Simulation summary

compound & symmetry & functional & volume [Å³/atom] \\
\hline
TaNb3 & P4/mmm & r²SCAN & 18.0 \\
AuCuAl$_2$ & P2/m, no. 10 & GGA-PBEsol & 14.9 \\